DFT results

[rVV10] cubic AgNi4Zr [F-43m], neutral missing Ag atom, 24-atom supercell, referenced to the pure elements: formation energy E_f = 1.6 eV
[r2SCAN meta-GGA] trigonal VLaN2 [P3121]: mean density of states in a window of roughly ±0.4 eV centred on E_F = 0.574 states/eV per atom
[HSE06 hybrid DFT] tetragonal AlInBeSe4 [I-4]: computed largest spacing between adjacent energy levels near the Fermi level = 2.584 eV, computed energy separation between the highest filled and lowest empty states = 2.584 eV
[DFT (PBEsol)] Sr2MgAu [P4/mmm], (110) surface, 13.4 Å film: WF = 2.7 eV
[HSE06 hybrid DFT] half-Heusler lithium zinc arsenide, (1 1 0) face, d_slab = 8.3 Å: electron affinity = 2.7 eV
[HSE06 hybrid DFT] trigonal VHf3C2As2 [P3m1], neutral H interstitial, 32-atom supercell, referenced to the pure elements (remark: doubtful: it includes the strain energy of another functional's geometry): formation energy E_f = 0.5 eV
[HISS+SOC] Sc2GaSn3, (001) film, about 8 Å thick (on the ordered crystal's own axes), with Ge for the outermost Sn: computed E_g = 0.0 eV
[r2SCAN meta-GGA] A15 PtMo3 [Pm-3n]: Poisson's ratio (Hill) = 0.356, longitudinal sound velocity v_l (polycrystalline) = 5.607 km/s, transverse wave speed c_T in a polycrystalline solid = 2.651 km/s, θ_D from the mean sound velocity = 355.9 K
[PET-MAD-S 1.6 (machine-learned potential)] monoclinic MoVAs4 [Cm], P substitutional on As (next to 3 As, 2 Mo and 1 V), substituted fraction x = 1/24: substitution energy E_sub = -0.3 eV
[SevenNet-l3i5 (machine-learned potential)] Ti4Mo3 [R-3m], (10-11) surface, 11.3 Å film: surface energy σ = 1.9 J m-2
[optB88-vdW] Sr3CuSn3 [P-1], neutral Sn vacancy (next to 3 Cu), 28-atom cell, from the pure elements (remark: doubtful: it includes the strain energy of another functional's geometry): formation energy E_f = 1.5 eV
[HSE06 hybrid DFT] BaIr8P4 [P-1]: mean density of states in a window of roughly ±0.4 eV centred on E_F = 0.291 states/eV per atom
[DFT-LDA] TaNb3Ru2 [Amm2]: mean atomic volume = 16 Å³ per atom
[DFT-LDA] tetragonal Ga9AgY2 [P4/mmm], neutral missing Ga atom (site 1 of 4), 24-atom host supercell: mean density of states in a window of roughly ±0.4 eV centred on E_F = 0.377 states/eV per atom
[HSE06 hybrid DFT] Sc3Pt2In [P4/mmm], (110) surface, 9.3 Å film: WF = 3.7 eV
[HSE06+D3(BJ)] trigonal VZrI6 [P-31m], neutral missing I atom, 24-atom supercell, referenced to the pure elements (remark: not the ground state; doubtful: it includes the strain energy of another functional's geometry): formation energy E_f = 3.0 eV
[r2SCAN+rVV10] Sc2Ge3S3Te3 [R3m], P substituting for S (site 3 of 3), 11.1% P: mean density of states in a window of roughly ±0.4 eV centred on E_F = 0.245 states/eV per atom
[SG4] monoclinic Ag6Pt5 [Cm], Pd substitutional on Pt (next to 8 Ag and 4 Pt), substituted fraction x = 1/15: mean density of states in a window of roughly ±0.4 eV centred on E_F = 0.573 states/eV per atom
[vdW-DF2] orthorhombic Rb2GeClIBr2 [Immm]: computed E_g = 1.4 eV
[r2SCAN meta-GGA] hexagonal Sn2In3IrLa3 [P-62m]: formation enthalpy = -0.8 eV atom⁻¹
[r2SCAN meta-GGA] Sc2Fe3Cu [P63/mmc], (10-10) surface, 12.5 Å film: mean density of states in a window of roughly ±0.2 eV centred on E_F = 0.816 states/eV per atom, spin polarisation in the vicinity of the Fermi level = -38.71 %, highest spin moment of any atom = 2.824 μB
[DFT (PBEsol)] monoclinic Cu2Ac2O5 [C2/m], (0 0 1) face, d_slab = 9.8 Å: WF = 2.6 eV
[optB88-vdW] tetragonal Ru2VMg [P4/mmm], (1 1 0) face, d_slab = 6.3 Å (remark: doubtful): mean density of states in a window of roughly ±0.2 eV centred on E_F = 1.005 states/eV per atom
[r2SCAN meta-GGA] wurtz-stannite CdAg2SiS4, Bi substitutional on S (site 1 of 3), substituted fraction x = 1/16: substitution energy E_sub = 2.6 eV